Computed values

Crystal  Symmetry  Case  Theory  Remark  Result  experiment
OsRuSi2  Fm-3m, cubic  -  DFT (r2SCAN)  -  V/N 12.5 Å3/atom  -
CaBiGe(OH)Se3  C2/m  -  r2SCAN+rVV10  -  net magnetization 0.00 μB per atom  -
Ca4Ta6O19  I23  -  hybrid DFT (HSE06)  -  calculated band gap 4.32 eV  -
Cu3Cd2Zn2GaAl2Te8Se2  C2  -  DFT (r2SCAN)  -  net magnetization 0.00 μB per atom  -
VAg2KO4  I-42d, tetragonal  -  r2SCAN+rVV10  -  formation enthalpy -1.62 eV/atom  -
MgSiB2  P4_2/mmc, tetragonal  neutral silicon vacancy  DFT (r2SCAN)  -  change in total cell magnetization due to one vacancy 0.00 μ_B  -
TaAlPbBaO6  F-43m, cubic  (110)-oriented surface  DFT (r2SCAN)  may be polar  surface energy 2.98 J/m2  -
Sc3ZrO6  P21/m  (30-1) surface  DFT (r2SCAN)  -  surface energy 1.28 J/m2  -
HgSc2B3  P-3m1, trigonal  -  DFT (r2SCAN)  -  ρ_calc 6.89 g cm⁻³; cohesive energy of the solid 5.25 eV/atom; total density of states (TDOS) at EF 0.446 per eV per atom  -
Be9C3N2  I-4m2, tetragonal  neutral nitrogen vacancy, N-rich regime  DFT (r2SCAN)  -  energy of formation 5.11 eV  -
B2AsP  Pna2_1, orthorhombic  hydrogen interstitial  the study of a defect (r2SCAN, against HSE06's band edges)  -  defect formation energy E_f (EF at midgap, most favorable chemical potentials) 2.85 eV  -
PtNi2Co3  C2, monoclinic  -  DFT (r2SCAN)  -  maximum local magnetic moment 2.04 μ_B; volume magnetization μ0M 1.26 T; unsigned degree of spin polarisation at EF 67 %; energetic preference for ferromagnetism over the lowest-lying alternative ordering 34 meV per magnetic atom  -
LiBr  F-43m  -  r2SCAN+rVV10  -  shear modulus 7 GPa; elastic modulus 19 GPa  LiBr (NaCl structure, Fm-3m): shear modulus = 15.02 GPa (polycrystal, 298 K, Voigt-Reuss-Hill average of single-crystal constants, from single-crystal elastic constants), Young's modulus = 37.67 GPa (polycrystal, 298 K, Voigt-Reuss-Hill average of single-crystal constants, from single-crystal elastic constants)
Zr8Ga3Si5Te8  P-4m2, tetragonal  -  DFT (PBEsol)  -  shear modulus 71 GPa; elastic modulus 173 GPa  -
ZrHfN2  I4_1/amd, tetragonal  -  DFT (r2SCAN)  -  formation enthalpy -1.91 eV/atom  -
TeO3  R-3c, rhombohedral  -  the study of doping limits (r2SCAN+rVV10, against HSE06's band edges)  -  lowest Fermi level attainable by p-type doping, referenced to the VBM 1.07 eV; n-type doping limit below the conduction band minimum -2.08 eV  -
Sr2NaI5  Pbam, orthorhombic  -  HSE06+D3  -  V/N 35.2 Å3/atom  -
Mg2Be6Te3Se5  P1  -  r2SCAN+rVV10  -  calculated band gap 3.07 eV  -
Sc9Co3Ga4  Pm-3m  -  DFT (r2SCAN)  -  ρ_calc 4.86 g cm⁻³; energy relative to the most stable decomposition products 109 meV per atom; cohesive energy of the solid 4.27 eV/atom; total density of states (TDOS) at EF 0.97 per eV per atom  -
LiHg2InTe4  I-42m  face: (0 0 1)  r2SCAN+rVV10  -  {001} Wulff area fraction 29 %  -
P2Te3  P2_1/c, monoclinic  -  the study of doping limits (r2SCAN+rVV10, against HSE06's band edges)  -  lowest Fermi level attainable by p-type doping, referenced to the VBM 0.42 eV; n-type doping limit below the conduction band minimum 0.31 eV  -
Al17Gd12Si3O45N3  P1, triclinic  -  hybrid DFT (HSE06)  -  calculated minimum vertical gap between the valence and conduction bands 4.69 eV; calculated Eg (with SOC) 4.65 eV  -
Ba2Sr2O7  P4/m, tetragonal  -  hybrid DFT (HSE06)  -  calculated minimum vertical gap between the valence and conduction bands 4.47 eV  -
TiSi5O12  C2  interstitial H  derived from HSE06, and from the study of a defect (r2SCAN, against HSE06's band edges)  -  formation energy of H⁺ with the Fermi level at the H donor level 2.21 eV  -
ZnPt8  R-3, rhombohedral  -  DFT (r2SCAN)  -  net magnetization 0.00 μB per atom  -
TiRaO3  P4mm, tetragonal  -  r2SCAN+rVV10  -  net magnetization 0.00 μB per atom  -
GeMoO5  C2/c  -  r2SCAN+U  -  net magnetization 0.00 μB per atom  -
Ba3HgMn4S8O32  P1, triclinic  -  r2SCAN+U  -  net magnetization 0.21 μB per atom  -
CsCdAl2P3  Ama2  -  DFT (r2SCAN)  -  shear modulus 29 GPa; elastic modulus 75 GPa  -
Mg2SI2  P-3m1, trigonal  -  hybrid DFT (HSE06)  -  calculated minimum vertical gap between the valence and conduction bands 3.59 eV  -
Tb2BaO4  Pnma, orthorhombic  -  DFT (r2SCAN)  -  particle elongation (Gibbs–Wulff construction) 1.14; degree of flatness of the equilibrium particle shape 1.05; percentage area of the main crystallographic form in the equilibrium habit 25 %; mean surface energy of the equilibrium morphology 1.07 J/m2; formation energy ΔEf for a 5 nm crystallite -3.447 eV/atom; Wulff crystal sphericity 0.93  -
CdAgBa3S3F3  C222, orthorhombic  -  HSEsol  -  calculated minimum vertical gap between the valence and conduction bands 3.05 eV; ρ_calc 5.44 g cm⁻³; energy relative to the most stable decomposition products 19 meV per atom  -